{"compound": "diamond cubic Si", "space_group": "Fd-3m", "system": "Pt on Si's site next to interstitial C, charge +1, spin 1/2, about Cs symmetry, nucleus: Si with 1 C at 1.81 Å, 3 Si at 2.34 to 2.44 Å and 1 Pt at 2.45 Å, 1.81 Å from the atom with the most spin", "method": "HSE06", "net spin on the atom (in its Voronoi cell) [electrons]": 0.011, "net s spin on the atom (in its PAW sphere) [electrons]": -0.004, "net p spin on the atom (in its PAW sphere) [electrons]": -0.013, "net d spin on the atom (in its PAW sphere) [electrons]": 0.014}